{"compound": "CoRuCu2Al8", "space_group": "I4/mmm", "method": "r2SCAN", "remark": "doubtful: it includes the strain energy of another functional's geometry", "formation energy referenced to the P4/mmm phases of RuCuAl4 and CoCuAl4 [meV per atom]": 5.515}